We ran scalar-relativistic r²SCAN on a neutral Xe atom interacting with a neutral Tl atom in vacuum (most stable electronic state found within the spin-unrestricted approach) and found that its twice the total spin projection (2S_z) at 0.4 Å is 3, its twice the total spin projection (2S_z) at 0.45 Å is 1, its twice the total spin projection (2S_z) at 0.5 Å is 1, its twice the total spin projection (2S_z) at 0.6 Å is 3, its twice the total spin projection (2S_z) at 0.7 Å is 1 and its twice the total spin projection (2S_z) at 0.8 Å is 5.
We ran r²SCAN+rVV10//rev-vdW-DF2 on an adlayer of NO on Si-terminated HfSi(210) (axes b < c < a) (1.07 nm² cell) (remark: not checked against measurements; at best metastable in rev-vdW-DF2; may be too high, as it was run without spin) and found that its E_ads per adsorbate at 7.5 nm⁻² (average, negative = bound) is -2.72 eV.
When a neutral Mg atom interacting with a neutral Zr atom in vacuum (lowest electronic state located, positive if the negative end points away from Zr) is calculated with scalar-relativistic r²SCAN, the electric dipole moment at an internuclear distance of 0.2 Å is 0.12 D, the electric dipole moment at an internuclear distance of 0.25 Å is 1.79 D, the electric dipole moment at an internuclear distance of 0.3 Å is 2.14 D, the electric dipole moment at an internuclear distance of 0.35 Å is 2.85 D, the electric dipole moment at an internuclear distance of 0.4 Å is 3.74 D and the electric dipole moment at an internuclear distance of 0.45 Å is 4.58 D.
We ran RPBE-D3(0) on r²SCAN+rVV10 geometries on atomic Ar (one atom) on free-standing graphene with a single-ring hexavacancy lined by 6 N atoms in place of its rim carbons (remark: r2SCAN+rVV10 missed its lab check on the few such cases measured) and found that its physisorption binding energy E_b (negative for a bound state) is -0.115 eV.
When Ru(tmm)(CO)3 adsorbed on Ru(0001) precovered with 5.0 O per nm² (1.59 nm² cell, tmm: trimethylenemethane) is calculated with RPBE//rev-vdW-DF2 (remark: the same calculation in rev-vdW-DF2 missed its lab check on clean surfaces; an adsorbed state may be short-lived), the adsorption energy difference from the bare surface (positive if weaker) is 1.02 eV.
When the (211) twin boundary in θ-CuAl2 is calculated with RPBE (remark: not checked against measurements), the grain boundary energy per unit area is 0.264 J/m2.
We ran HSE06 on an O vacancy near the (11-20)-oriented 4H-SiC/SiO2 interface (1.7 Å into the amorphous SiO2 from interface 2, at a site bonded to 2 Si, Fermi level at the VBM of 4H-SiC, against O2 molecules) (remark: one site in one model; the defect moves or rebonds away from this site; not checked against measurements) and found that its E_f (q = +2) is 3.34 eV and its E_f (q = +1) is 4.48 eV.
We ran r2SCAN on the W(Sc) defect in L12 scandium trialuminide (remark: not checked against measurements) and found that its defect relaxation volume is -11.2 Å³, its formation energy sensitivity to equibiaxial tensile strain in the (001) plane, ∂E_form/∂ε is 104 meV/% and its strain derivative of the defect formation energy under uniaxial tension along [100] is 43 meV/%.
When 2H-phase WS2 (P63/mmc) with 6.25% substitution of As for S (dopant density 2.3×10²¹ cm⁻³) (bulk layered structure, periodically repeated neutral impurities, r2SCAN+rVV10 lattice of the pure host, spin-orbit coupling not included) is calculated with TASK on r²SCAN+rVV10 geometries (remark: the same calculation in HSE06 missed its lab check), the theoretical dopant-induced band-gap change ΔE_g between host-derived band edges is -0.188 eV.
When the reaction CH2C* → CH2* + C* on Ir(111) is calculated with RPBE//rev-vdW-DF2 (remark: not checked against measurements), the reaction energy with each species adsorbed separately is 0.77 eV.
We ran r²SCAN-D4//ωB97X-D3(BJ) on gaseous MgFCl (name: chlorofluoromagnesium) (remark: not checked against measurements) and found that its ionization energy (adiabatic) is 11.35 eV, its electron affinity (vertical) is 0.50 eV, its adiabatic electron affinity is 1.00 eV and its vertical detachment energy of the anion is 1.68 eV.
We ran RPBE-D3//r²SCAN+rVV10 on the OH/monoclinic HfO2(-111) adsorption system, bare surface (0.76 intact molecules per nm²) (remark: not checked against measurements) and found that its adsorbate binding energy E_b (more negative = stronger binding) is -1.67 eV.
We ran r²SCAN+rVV10 on the reaction benzaldehyde → C7H6O(CH3)* (in which the surface's Si-C bond parts, with what it took from the surface in brackets) on methyl-functionalized amorphous SiO2 (model of SiOCH) with 2.8 Si-CH3/nm² and 1.4 OH/nm² (cell footprint 1.45 nm²) (remark: this method missed its lab check on barriers; a lower, reacted state exists; one patch of a glass that a learned potential made; the slab may have a lower form) and found that its activation barrier from the adsorbed state is 2.91 eV.
When an inhibitor layer of benzaldehyde (bound by benzaldehyde + H* → C7H7O*) on amorphous Si3N4 with 4.3 NH2 and 4.3 NH per nm² (1.16 nm² cell) is calculated with r²SCAN+rVV10 (remark: this method missed its lab check on layers' densities and losses; one patch of a glass that a learned potential made; the slab has a lower form; this layer may not form), the saturated surface coverage, with filling stopped when sites run out or the energy gain per further molecule is more than 0.5 eV below that of the first is 4.3 molecules per nm².
We ran ωB97M-V//ωB97X-D3(BJ) on gaseous GeCl2(OMe) (name: dichloro(methoxo)germanium) (remark: not checked against measurements) and found that its vertical ionization energy is 9.20 eV, its ionization energy (adiabatic) is 8.02 eV, its electron affinity (vertical) is 2.47 eV, its adiabatic electron affinity is 3.57 eV and its vertical detachment energy of the anion is 4.35 eV.
We ran scalar-relativistic r²SCAN on a neutral N atom interacting with a neutral O atom in vacuum (lowest electronic state found, classical scattering, repulsive part of the potential, O projectile on a stationary N target, lab-frame energy) (remark: not checked against measurements) and found that its nuclear stopping cross section per target atom at a projectile energy of 214 eV is 121 eV Å², its nuclear stopping cross section per target atom at a projectile energy of 643 eV is 210 eV Å², its nuclear stopping cross section per target atom at a projectile energy of 2142 eV is 281 eV Å² and its nuclear stopping cross section per target atom at a projectile energy of 6427 eV is 283 eV Å².